{"formula": "Sr8AuP5", "sg": "#82", "case": "neutral P monovacancy (V_{P}) (site 1 of 2), 28-atom cell", "xc": "PBEsol", "net spin magnetic moment per cell [Bohr magnetons]": 1, "maximum atom-resolved spin moment [Bohr magnetons]": 0.085}
{"formula": "In2BNP2", "sg": "P3m1", "case": "Ge substituting for B, 1 in 4", "xc": "LDA", "average DOS within approximately ±0.4 eV of the Fermi level [states/eV per atom]": 0.143}
{"formula": "Sc4GeTeSe2", "sg": "#10", "case": "neutral Se monovacancy (V_{Se}) (site 2 of 2), 32-atom cell", "xc": "r2SCAN", "average DOS within approximately ±0.4 eV of the Fermi level [states/eV per atom]": 0.451}
{"formula": "ordered Ge1.75Si0.25C", "sg": "#156", "case": "neutral C monovacancy (V_{C}) (site 1 of 4), 36-atom cell", "xc": "BEEF-vdW", "average DOS within approximately ±0.4 eV of the Fermi level [states/eV per atom]": 0.167}
{"formula": "Ta2RuNiSn2", "sg": "#122", "xc": "r2SCAN", "hole conductivity effective mass (directional harmonic mean) [m0]": 0.536}
{"formula": "ordered Zr0.5Ti0.5Te2", "sg": "#10", "case": "Fe-for-Ti substitution (Fe_{Ti}), 1 in 4", "xc": "r2SCAN", "remark": "doubtful: it includes the strain energy of another functional's geometry", "substitution energy [eV]": 2.81}
{"formula": "NiCdF6", "sg": "#148", "case": "Zn-for-Cd substitution (Zn_{Cd}), 1 in 4", "xc": "PBEsol", "remark": "doubtful: two programs disagree under PBEsol", "median of the optical transition energies [eV]": 3.174}
{"formula": "Ru3Co6Cu5", "sg": "#156", "xc": "PBEsol", "remark": "doubtful", "B_0 [GPa]": 226}
{"formula": "V3Ru", "sg": "#63", "xc": "vdW-DF3-opt1", "remark": "doubtful: it includes the strain energy of another functional's geometry", "heat of formation [eV atom⁻¹]": -0.30}
{"formula": "HfZrAg(100) surface", "sg": "#129", "case": "7.7 Å film", "xc": "r2SCAN+rVV10+SOC", "E_vac − E_F [eV]": 3.51}
{"formula": "ScO", "sg": "R-3m", "case": "(11-20) surface, 9.8 Å film", "xc": "r2SCAN", "calculated bandgap [eV]": 0.00}
{"formula": "Ga3N2P(11-20) surface", "sg": "#156", "case": "8.5 Å film", "xc": "HSE06", "calculated minimum direct band gap [eV]": 1.276}
{"formula": "In2Al3GaP6", "sg": "#8", "xc": "r2SCAN", "remark": "doubtful", "hole conductivity effective mass (directional harmonic mean) [m0]": 0.328}
{"formula": "ordered Ga0.875Al0.125Sb", "sg": "#25", "case": "neutral Ga monovacancy (V_{Ga}) (site 2 of 5), 32-atom cell, from the pure elements", "xc": "r2SCAN", "defect formation enthalpy ΔH_f [eV]": 2.44}
{"formula": "La2CuSi2", "sg": "#12", "case": "Sb-for-Si substitution (Sb_{Si}) (3-fold site), 1 in 12", "xc": "HSE06", "substitution energy [eV]": -0.37}
{"formula": "ThOsSi3", "sg": "#107", "case": "neutral Th-on-Os antisite defect (Th_{Os}), 25-atom cell, from the pure elements", "xc": "r2SCAN+D3(BJ)", "remark": "doubtful: it includes the strain energy of another functional's geometry", "defect formation enthalpy ΔH_f [eV]": 5.88}
{"formula": "HfTa2N(100) surface", "sg": "#129", "case": "4.9 Å film", "xc": "r2SCAN", "surface energy γ [J/m²]": 2.65}
{"formula": "CdO", "sg": "I4/m", "xc": "r2SCAN", "heat of formation [eV atom⁻¹]": -1.08, "experiment": "CdO (monteponite, Fm-3m): formation enthalpy -61.7 kcal/mol, or -1.34 eV/atom (298 K)"}
{"formula": "ordered In0.125Ga0.625Al0.25As", "sg": "#5", "xc": "PET-OMat-S (machine-learned potential)", "average volume per atom [Å³/atom]": 24.4}
{"formula": "CaAuInGa", "sg": "#36", "xc": "PBEsol", "average DOS within approximately ±0.2 eV of the Fermi level [states/eV per atom]": 0.325}
{"formula": "MnCo2CuN", "sg": "#10", "xc": "PBEsol+DMFT", "largest paramagnetic-state d-shell local moment at long times [Bohr magnetons]": 2.859, "largest instantaneous d-electron local moment [Bohr magnetons]": 3.189}
{"formula": "ordered ScTe2.5S0.5", "sg": "#8", "xc": "OFR2", "remark": "doubtful: it includes the strain energy of another functional's geometry", "energy relative to the composition-weighted average of ScTe3 and ScS3 in their Cmcm forms [meV atom⁻¹]": 31.77}
{"formula": "KBa2BiO", "sg": "#123", "case": "neutral K monovacancy (V_{K}), 40-atom cell", "xc": "r2SCAN", "mean outward displacement of first-shell atoms from the defect site [Å]": 0.069, "maximum change in position of a host atom [Å]": 0.153}
{"formula": "BaFeO3", "sg": "Pm-3m", "xc": "PBEsol", "average DOS within approximately ±0.4 eV of the Fermi level [states/eV per atom]": 0.251, "spin polarisation in the vicinity of the Fermi level [%]": -23.45, "maximum atom-resolved spin moment [Bohr magnetons]": 2.755}
{"formula": "Pt2CuIn4(11-20) surface", "sg": "#166", "case": "10.7 Å film", "xc": "WC", "average DOS within approximately ±0.2 eV of the Fermi level [states/eV per atom]": 0.474}
{"formula": "BaPt2InSn", "sg": "#2", "case": "neutral Sn-on-In antisite defect (Sn_{In}), 30-atom cell, from the pure elements", "xc": "r2SCAN", "defect formation enthalpy ΔH_f [eV]": -0.17}
{"formula": "HfNb2Se6", "sg": "#12", "xc": "rev-vdW-DF2", "average DOS within approximately ±0.2 eV of the Fermi level [states/eV per atom]": 0.563}
{"formula": "stannite-type Cu2CdSnSe4", "case": "Mn-for-Sn substitution (Mn_{Sn}), 1 in 4", "xc": "HSE06", "remark": "doubtful: it includes the strain energy of another functional's geometry", "substitution energy [eV]": 0.56}
{"formula": "Mg3Y4Ru2", "sg": "P2/m", "case": "(110) surface, 6.8 Å film", "xc": "r2SCAN", "E_vac − E_F [eV]": 2.95}
{"formula": "TlNiGaF6", "sg": "#149", "xc": "SOGGA", "maximum atom-resolved spin moment [Bohr magnetons]": 1.671}
{"formula": "CsGeSbBr6(11-20) surface", "sg": "#149", "case": "7.2 Å film", "xc": "HSEsol", "calculated minimum direct band gap [eV]": 3.541}
{"formula": "L12 PdCu3", "sg": "#221", "case": "Nb-for-Pd substitution (Nb_{Pd}), 1 in 8", "xc": "PBEsol", "average DOS within approximately ±0.4 eV of the Fermi level [states/eV per atom]": 0.452}